Formula	System	Functional	Remark	Result
B migration along the Ti-terminated Ir(111)/TiN(111) coincidence interface	matched at 16:13 surface cells, rotated by 13.9°, TiN strained by 0.8% and 0.8%	DFT (r2SCAN)	this method missed its lab check; an idealized interface	activation energy for migration of interstitial B along [-101] 2.33 eV; activation energy for migration of interstitial B along [1-21] 2.33 eV
B diffusion along the Σ11 (113)[1-10] symmetric tilt grain boundary in bcc W	-	RPBE	the same calculation in r2SCAN missed its lab check	activation energy for migration of interstitial B along [1-10] 2.20 eV; activation energy for migration of interstitial B along [33-2] 5.24 eV